1. Nb₃ReS₈ (P6̄m2, No. 187): rev-vdW-DF2 formation energy -1.02 eV per atom
2. In5GaAl2N4As4 (Pm): DFT-PBEsol formation energy -0.13 eV per atom
3. CaTiBr₆ (R3̄, No. 148): DFT (LDA) formation energy -1.77 eV per atom
4. Ba₂Ag₄InPb₃ (P4̄m2, No. 115): PET-OMAD-S (machine-learned potential) formation energy -0.27 eV per atom
5. Ti₄Mn₃Fe (P4/mmm, No. 123): r2SCAN-L (remark: doubtful: it includes the strain energy of another functional's geometry) formation energy -0.26 eV per atom
6. Cd₅SSeTe₃ (R3m, No. 160), ordered R3m structure with 21% unlike-atom pairs: vdW-DF (remark: doubtful: it includes the strain energy of another functional's geometry) formation energy -0.50 eV per atom
7. Ba3Ti2O7 (Imm2): DFT-PBEsol formation energy -3.19 eV per atom
8. BaAl₂SnO₆ (P4/mmm, No. 123): DFT-PBEsol formation energy -2.37 eV per atom